DFT results

rVV10 run on HfZrTiSeS5 (Cm) (remark: doubtful: the cell and its end members may not have kept one structure) finished: enthalpy of mixing ΔH_mix from the Cm end members HfZrTiS6 and HfZrTiSe6 = 1.545 meV/atom